Simulation summary

- initially bare Si(100), with buckled dimers (p(2×2)), after adding 10.2 Cl per nm², one impact of a neutral 15 eV Ar atom, incident along the normal, aimed at a point 0.1 Å from the middle of the widest gap between the top atoms, on a line that passes 0.29 Å from Cl 1.1 Å below the top and 0.60 Å from Si 3.0 Å below the top, slab at 0 K, depths below the host's highest atom, negative above it: r²SCAN molecular dynamics (remark: one trajectory, not a mean) lattice kinetic energy of the slab at time 89.6 fs 5.73 eV, lattice kinetic energy of the slab at time 128.6 fs 4.27 eV, lattice kinetic energy of the slab at time 206.6 fs 5.41 eV, lattice kinetic energy of the slab at time 284.6 fs 4.73 eV, lattice kinetic energy of the slab at time 323.6 fs 4.51 eV, lattice kinetic energy of the slab at time 407.6 fs 4.64 eV